Calculated properties

At the HSE06 level, interstitial Ir (Ir_{i}) in 4H-silicon carbide (space group P6_3mc, hexagonal) (4H polytype, charge +2, spin 1/2, about Cs symmetry, nucleus: Si with 4 C at 1.86 to 1.88 Å, 4.03 Å from the atom with the most spin) (remark: this charge is never the stable one; sensitive to the k-mesh; the isotropic part lacks core polarization) shows a principal ²⁹Si hyperfine value (smallest in size) of -64.4 MHz, a principal ²⁹Si hyperfine value (middle in size) of -64.9 MHz and a principal ²⁹Si hyperfine value (largest in size) of -88.5 MHz.